Simulation summary

* gas-phase oxidative addition of H2 to RuH2(PF3)3 to form RuH4(PF3)3: ωB97X-D3(BJ) Hirshfeld charge on the Ru in the first reactant 0.06 e, H-H distance (reacting bond in the second reactant) 0.76 Å, H-H Mayer bond order (reacting bond in the second reactant) 1.00
* gas-phase reaction RuO4 + cyclo[NHSiH2NHSiH2] → RuO3(cyclo[NSiH2NHSiH2])(OH), second reactant: a molecular model of a silazane ring of two Si; surface modeled: silicon nitride: ωB97X-D3(BJ) Hirshfeld charge on the Ru in the first reactant 1.07 e